metal–ligand bond cleavage on Rh(111) (Rh(cyclo[C(CH2)CHCHCHCH])(chd)* → Rh(chd)* + cyclo[C(CH2)CHCHCHCH]*), chd: 1,3-cyclohexadiene
functional: harmonic transition-state theory on r²SCAN+rVV10//rev-vdW-DF2
remark: the same calculation in rev-vdW-DF2 missed its lab check on barriers; an adsorbate's ring lies on the surface, and has nearly left its metal; no saddle, as the path falls straight to the products; the slab's lower magnetic state isn't used
log10 of the rate constant of the forward reaction in s⁻¹ at 200 °C: 10.8
log10 of the rate constant of the forward reaction in s⁻¹ at 300 °C: 11.1
log10 of the rate constant of the forward reaction in s⁻¹ at 400 °C: 11.4

splitting of surface-bound (CH3)3CNH2 into surface-bound CH3C(CH2)(CH3)NH2 and one H adatom on Mo(110) with C6H5C2H5 preadsorbed at an areal density of 1.7 nm⁻², 1.75 nm² cell, PhEt: ethylbenzene
functional: harmonic transition-state theory on rev-vdW-DF2
remark: this method missed its lab check on clean surfaces' barriers; the layer rearranges into a higher form than its reference, and a lower one may exist; the search may have missed a lower arrangement of the layer; may be too fast, as any rise to the separated fragments isn't counted
log10 of the rate constant of the forward reaction in s⁻¹ at 200 °C: 4.5
log10 of the rate constant of the forward reaction in s⁻¹ at 300 °C: 5.8
log10 of the rate constant of the forward reaction in s⁻¹ at 400 °C: 6.7

Ir(CH2CHCH2)2(ads) → Ir(CH2CHCH2)(ads) + CH2CHCH2(ads) on Ir(100)
functional: harmonic transition-state theory on RPBE//rev-vdW-DF2
remark: close to its periodic image, so may depend on the cell's size; an earlier saddle may be higher
log10 of the rate constant of the forward reaction in s⁻¹ at 200 °C: 8.3
log10 of the rate constant of the forward reaction in s⁻¹ at 300 °C: 9.0
log10 of the rate constant of the forward reaction in s⁻¹ at 400 °C: 9.5
log10 of the reverse rate constant in s⁻¹ at 300 °C, per site at unit coverages: 6.9

elementary step CH3CH2CH2CH2* → CH3CH2CH2CH* + H* on the Al/Cu-terminated θ-CuAl2(101) surface
functional: harmonic transition-state theory on rev-vdW-DF2
remark: this method missed its lab check on barriers
log10 of the rate constant of the forward reaction in s⁻¹ at 200 °C: 0.5
log10 of the rate constant of the forward reaction in s⁻¹ at 300 °C: 2.7
log10 of the rate constant of the forward reaction in s⁻¹ at 400 °C: 4.3
log10 of the reverse rate constant in s⁻¹ at 300 °C, per site at unit coverages: 6.9

the reaction Ti(C6H6)2* → Ti(cyclo[CCHCHCHCHCH])(C6H6)* + H* on Si-terminated C54-TiSi2(111) precovered with 8.8 Cl per nm², 1.82 nm² cell
functional: harmonic transition-state theory on optB88-vdW//rev-vdW-DF2
remark: the same calculation in rev-vdW-DF2 missed its lab check on clean surfaces' barriers; the surface itself rearranges; an adsorbed state may be short-lived; the layer has a lower arrangement that the search missed; the barrier may be far too high, as the path may not begin at the reactant's lowest pose; the layer rearranges into a higher form than its reference, and a lower one may exist; may include a further rebuilding of the surface; only an estimate, as no saddle converged; may be too fast, as any rise to the separated fragments isn't counted
log10 of the rate constant of the forward reaction in s⁻¹ at 200 °C: 2.6
log10 of the rate constant of the forward reaction in s⁻¹ at 300 °C: 4.3
log10 of the rate constant of the forward reaction in s⁻¹ at 400 °C: 5.6

the reaction Ru(C6H6)(chd)* + O* → Ru(cyclo[CCHCHCHCHCH])(chd)* + OH* on Ru(10-11), chd: 1,3-cyclohexadiene
functional: harmonic transition-state theory on rev-vdW-DF2
remark: this method missed its lab check on barriers
log10 of the site-normalized forward rate constant in s⁻¹ at unit coverages, 200 °C: 0.3
log10 of the site-normalized forward rate constant in s⁻¹ at unit coverages, 300 °C: 2.6
log10 of the site-normalized forward rate constant in s⁻¹ at unit coverages, 400 °C: 4.2

the reaction CH3CH2NH2* → CH2CH2NH2* + H* on Co/Si-terminated CoSi2(110)
functional: harmonic transition-state theory on rev-vdW-DF2
remark: this method missed its lab check on barriers
log10 of the rate constant of the forward reaction in s⁻¹ at 200 °C: 3.1
log10 of the rate constant of the forward reaction in s⁻¹ at 300 °C: 4.6
log10 of the rate constant of the forward reaction in s⁻¹ at 400 °C: 5.7
log10 of the reverse rate constant in s⁻¹ at 300 °C, per site at unit coverages: 4.8
log10 of the reactive sticking probability at 300 °C: -2.2

surface reaction AlH3Cl* → AlH2Cl* + H* on aluminum-terminated D023-ZrAl3(110)
functional: harmonic transition-state theory on rev-vdW-DF2
remark: this method missed its lab check on barriers
log10 of the rate constant of the forward reaction in s⁻¹ at 200 °C: 13.0
log10 of the rate constant of the forward reaction in s⁻¹ at 300 °C: 13.1
log10 of the rate constant of the forward reaction in s⁻¹ at 400 °C: 13.1
log10 of the reverse rate constant in s⁻¹ at 300 °C, per site at unit coverages: 9.9

surface reaction SiHCl3* → SiHCl2* + Cl* on silicon-terminated NiSi2(111) precovered with 7.8 CO/nm², periodic surface cell of 1.15 square nanometres
functional: harmonic transition-state theory on optB88-vdW//rev-vdW-DF2
remark: the same calculation in rev-vdW-DF2 missed its lab check on clean surfaces' barriers; the surface itself rearranges; the layer rearranges into a lower form than its reference; the layer has a lower arrangement that the search missed; counts from the reactant's rearranged layer; the top may be too high, as its layer is in a higher form than the reactant's; the layer is metastable; the barrier may be too low, as DFT didn't follow the whole path
log10 of the rate constant of the forward reaction in s⁻¹ at 200 °C: -11.9
log10 of the rate constant of the forward reaction in s⁻¹ at 300 °C: -7.5
log10 of the rate constant of the forward reaction in s⁻¹ at 400 °C: -4.5

the reaction CH3CH2CH2CH2* → CH3CH2CH2CH* + H* on Al/Ru-terminated RuAl(110)
functional: harmonic transition-state theory on r²SCAN+rVV10//rev-vdW-DF2
remark: the same calculation in rev-vdW-DF2 missed its lab check on barriers; the slab's lower magnetic state isn't used
log10 of the rate constant of the forward reaction in s⁻¹ at 200 °C: 11.7
log10 of the rate constant of the forward reaction in s⁻¹ at 300 °C: 11.9
log10 of the rate constant of the forward reaction in s⁻¹ at 400 °C: 12.1
log10 of the reverse rate constant in s⁻¹ at 300 °C, per site at unit coverages: 7.8

SiH2I2* → SiHI2* + H* on Br-precovered, Si-terminated TaSi2(10-12) (7.9 Br/nm²), periodic surface cell of 1.53 square nanometres
functional: harmonic transition-state theory on r²SCAN+rVV10//rev-vdW-DF2
remark: the same calculation in rev-vdW-DF2 missed its lab check on clean surfaces' barriers; the surface itself rearranges; an adsorbed state may be short-lived; it may split as it lands; the layer has a lower arrangement that the search missed; the layer rearranges into a higher form than its reference, and a lower one may exist; may include a further rebuilding of the surface; the barrier may be far too high, as the top wasn't joined to the reactant; no saddle, as the path falls straight to the products
log10 of the rate constant of the forward reaction in s⁻¹ at 200 °C: -12.0
log10 of the rate constant of the forward reaction in s⁻¹ at 300 °C: -7.8
log10 of the rate constant of the forward reaction in s⁻¹ at 400 °C: -4.8

the reaction SiH3N(CH3)2* → N(CH3)2* + SiH3* on Ru/Si-terminated CsCl-type RuSi(110) precovered with 3.1 PF3 per nm², 0.97 nm² cell
functional: harmonic transition-state theory on optB88-vdW//rev-vdW-DF2
remark: the same calculation in rev-vdW-DF2 missed its lab check on clean surfaces' barriers; the surface itself rearranges; no saddle was found on the path; may be too fast, as any rise to the separated fragments isn't counted
log10 of the rate constant of the forward reaction in s⁻¹ at 200 °C: 3.3
log10 of the rate constant of the forward reaction in s⁻¹ at 300 °C: 5.0
log10 of the rate constant of the forward reaction in s⁻¹ at 400 °C: 6.1
log10(sr) at 300 °C, with sr the reactive sticking coefficient without blocking by the layer: -0.8

dissociation of adsorbed CHNH to adsorbed CH and NH on Sc/Si-terminated ScSi(010) (c < a < b setting)
functional: harmonic transition-state theory on r²SCAN+rVV10//rev-vdW-DF2
remark: the same calculation in rev-vdW-DF2 missed its lab check on barriers
log10 of the rate constant of the forward reaction in s⁻¹ at 200 °C: 0.6
log10 of the rate constant of the forward reaction in s⁻¹ at 300 °C: 2.8
log10 of the rate constant of the forward reaction in s⁻¹ at 400 °C: 4.4
log10 of the reverse rate constant in s⁻¹ at 300 °C, per site at unit coverages: 0.6

elementary reaction cyclo[CH(SiCl3)CHCHCHCH]_ads → cyclo[CH(SiCl2)CHCHCHCH]_ads + Cl_ads over Mo/Si-terminated tetragonal-phase MoSi2(110)
functional: harmonic transition-state theory on rev-vdW-DF2
remark: this method missed its lab check on barriers; the barrier may be far too high, as the path may not begin at the reactant's lowest pose; DFT didn't follow the whole path; the saddle is mainly another motion than the bond's breaking
log10 of the rate constant of the forward reaction in s⁻¹ at 200 °C: 7.8
log10 of the rate constant of the forward reaction in s⁻¹ at 300 °C: 8.5
log10 of the rate constant of the forward reaction in s⁻¹ at 400 °C: 9.1
log10 of the reverse rate constant in s⁻¹ at 300 °C, per site at unit coverages: -5.1
log10 of the reactive sticking probability at 300 °C: 0.0

reaction Ni(Me-amd)2* → Ni(Me-amd)* + Me-amd* on Ni/Si-terminated NiSi(111) precovered with 2.6 H per nm², 1.54 nm² cell, Me-amd: N,N'-dimethylacetamidinate
functional: harmonic transition-state theory on optB88-vdW//rev-vdW-DF2
remark: the same calculation in rev-vdW-DF2 missed its lab check on clean surfaces' barriers; the saddle has no imaginary mode on a rigid slab; may be too fast, as any rise to the separated fragments isn't counted
log10 of the rate constant of the forward reaction in s⁻¹ at 200 °C: 9.4
log10 of the rate constant of the forward reaction in s⁻¹ at 300 °C: 10.0
log10 of the rate constant of the forward reaction in s⁻¹ at 400 °C: 10.4
log10(sr) at 300 °C, with sr the reactive sticking coefficient without blocking by the layer: 0.0